First-principles data

Within a collision-limit estimate on CCSD(T)//PBE0-D3(BJ), the gas-phase reaction TaCl3(OH)2 → TaCl3(OH) + OH (remark: not checked against measurements) is found to have an upper-bound log10 k(p→∞) at 200 °C, with k in s⁻¹ of -29.9, an upper-bound log10 k(p→∞) at 300 °C, with k in s⁻¹ of -21.5 and an upper-bound log10 k(p→∞) at 400 °C, with k in s⁻¹ of -15.6.